Simulation summary

When Zn on Ti's site in tetragonal PbTiO3 (space group P4mm) is calculated with DFT (r2SCAN), the distance between Zn and its nearest neighbor O in the -1 charge state is 1.96 Å and the off-center displacement of Zn (charge state -1) is 0.11 Å.